First-principles data

r2SCAN predicts that Ga2Sc3N5 in No. 71 has a ΔEf of -1.32 eV/atom. optB88-vdW predicts that the (100) surface of FeLaSi2 in No. 63 (film thickness 10.3 Å) (remark: doubtful: it includes the strain energy of another functional's geometry) has a surface energy per unit area of 1.84 J/m². PBEsol predicts that neutral antisite P on the Hg sublattice in HgCs4P2 in No. 166 (pure-element reservoirs, 28-atom supercell) has a defect formation energy of 0.38 eV. r2SCAN predicts that GaZn2Ti3 in No. 65 has an a of 4.005 Å, a b-axis length of 12.02 Å, a lattice constant c of 3.806 Å, a crystallographic density Dx of 6.237 g cm⁻³, a mean nearest-neighbour distance of 2.753 Å and a minimum atomic pair distance r_min of 2.749 Å. r2SCAN predicts that a neutral Cu vacancy (next to 3 As) in Cu2Ca2AsSb in No. 187 (supercell of 24 atoms) has an average DOS within approximately ±0.4 eV of the Fermi level of 0.143 states/eV per atom. r2SCAN+D3(BJ) predicts that neutral interstitial H in In6Ag3Sr2 in No. 157 (supercell of 33 atoms) has an average DOS within approximately ±0.4 eV of the Fermi level of 0.375 states/eV per atom. OFR2 gives Zr4Sb2AsP in No. 164 an average DOS within approximately ±0.4 eV of the Fermi level of 0.333 states/eV per atom. HSE06 predicts that In2Zr3HfMg2 in No. 69 has a ΔEf of -0.18 eV/atom. PBEsol predicts that Al2Ag2Sr in No. 129 has an average DOS within approximately ±0.2 eV of the Fermi level of 0.495 states/eV per atom. SOGGA predicts that Al4Rh3Mn in No. 123 has a magnetic moment per atom of 0.20 μ_B/atom. PBEsol gives Ag2ClBr in No. 122 a computed direct gap Eg,dir of 0.946 eV. SevenNet-0 (machine-learned potential) gives the (100) surface of Cr2Y2CSi2 in No. 12 (film thickness 8.5 Å) a surface energy per unit area of 2.09 J/m².